Simulation summary

Formula, System, Theory, Remark, Quadrupole coupling C_Q of ¹⁷O [MHz]
a-InGaZnO (In:Ga:Zn = 1:2:1), "O atom (bonded to 1 In and 2 Ga; 3.61 Å from the defect) at interstitial H (charge +1; as a hydroxyl; nearest metals Ga at 2.4 Å, Zn at 2.7 Å, In at 2.7 Å, Ga at 2.8 Å and In at 3.0 Å)", HSE06 on r2SCAN geometries, such values missed their lab check; a learned potential made the glass, 6.12
low-density amorphous InGaZnO₄ (4.75 g/cm³), "O atom (bonded to 1 In, 1 Ga and 1 Zn; 3.75 Å from the defect) at an O vacancy holding one H (charge +1; as H on metal; the missing O was bonded to 1 In and 3 Zn; nearest metals Zn at 1.9 Å, In at 1.9 Å, Zn at 2.0 Å, Zn at 3.1 Å and Zn at 3.2 Å)", HSE06 on r2SCAN geometries, such values missed their lab check; a learned potential made the glass, 4.51
a-InGaZnO (In:Ga:Zn = 1:1:2), "O atom (bonded to 1 Ga and 3 Zn at 1.97 to 2.05 Å), defect-free, quenched sample 5", LAK on r2SCAN geometries, such values missed their lab check; a learned potential made the glass, -2.90
amorphous In-Ga oxide (In:Ga = 1:1), "O atom (bonded to 3 In and 1 Ga at 1.87 to 2.41 Å), defect-free, quenched sample 1", r2SCAN with semicore states, such values missed their lab check; a learned potential made the glass, -2.12